- Ni4CaSb2(101) in I4/mcm, 13.5-Å-thick slab: HSE theoretical bandgap 0.0 eV